Calculated properties

intermetallic ScNiGa [P63/mmc, #194] by SG4 → calculated energy band gap 0.0 eV
intermetallic MgRh2In [P4/mmm, #123] by PBEsol → elastic Debye temperature θD 390.1 K
intermetallic TaNb2Ag6In3 [Cmmm, #65] by HSE06 → calculated energy band gap 0.0 eV
SnC2N2O2 [P-1, #2] by HISS → calculated direct gap Eg,dir 5.090 eV
Cd2Si2BiAs3 [C2, #5] by PET-MAD-S 1.6 (machine-learned potential) → formation energy from the elements -0.1 eV per atom
TiO2-II [Pbcn], +1.8% shear strain between [001] and [100] by r2SCAN → mean nearest-neighbour distance 1.870 angstrom, shortest O nearest-neighbour distance 1.865 angstrom, longest O–neighbour distance in the first coordination sphere 2.105 angstrom
TlMgInI2Br4 [C2] by PBEsol → CBM effective mass 0.77 m0
Rh3In2S2 [R-3m] by PBEsol → ρph(300 K) in the ab plane 64.82 micro-ohm cm, phonon-limited resistivity along the c axis at room temperature 54.00 micro-ohm cm, e-ph coupling constant 0.458, electronic MFP λe (T = 300 K) 3.554 nm
Ga4BSb5 [I-4, #82] by HISS → mean atomic volume 26 A^3/atom
intermetallic PdAg [P-6m2, #187] by BEEF-vdW → ρλ figure of merit for basal-plane transport 8.751 10⁻¹⁶ Ω m², out-of-plane (c-axis) ρλ product 13.73 10⁻¹⁶ Ω m²
CsClF2 [Pnnm, #58] by r2SCAN (remark: doubtful) → CBM effective mass 3.48 m0
ZrTa2C3 (zirconium tantalum carbide) [Immm, #71] by HSE06 → frequency of the lowest Γ-point optical mode (negative values denote imaginary frequencies) 125.5 cm-1
InGaAsBi [P3m1, #156] by HSE06 (remark: without LO-TO splitting) → highest-frequency Γ mode without LO–TO splitting 237 cm-1
CaGeO2S [P4mm, #99] by PBEsol → mean atomic volume 15 A^3/atom
HfNi4Cu [F-43m] by r2SCAN → e-ph coupling constant 0.175, electronic MFP λe (T = 300 K) 8.875 nm
AlB3N4 [Pm, #6], -0.5% axial strain in the [001] direction by GFN1-xTB (tight binding) → mean atomic volume 8 A^3/atom
SrSb (strontium antimonide) [P63/mmc, #194], lattice parameters set to CaSb values by LDA → calculated energy band gap 0.0 eV
Ti5VAl2C4 [P-3m1] by r2SCAN → formation energy from the elements -0.9 eV per atom
CsRb2MgI5 (cesium rubidium magnesium iodide) [Immm, #71] by PBEsol (remark: doubtful) → hole effective mass (harmonic mean over directions) 1.264 m0
ordered CdS0.75Se0.125Te0.125 [R3m, #160], -2% axial strain in the [0001] direction by PBEsol → calculated energy band gap 0.0 eV
intermetallic Ni3PtAu4 [R-3m, #166] by RPA@PBEsol (remark: doubtful: it includes the strain energy of another functional's geometry) → formation energy from the elements 0.1 eV per atom
Mg2C3 [Pnnm], -3.6% biaxial strain in the (001) plane by LDA → E(ε) − E(0) 19.56 meV/atom, direction-averaged in-plane stress σip (positive for tension) -6.965 GPa
Sn2PbSiO8 [C2/m, #12] by PBEsol → CBM effective mass 0.18 m0
SnHf4O9 (tin hafnium oxide) [C2, #5] by r2SCAN → calculated direct gap Eg,dir 3.938 eV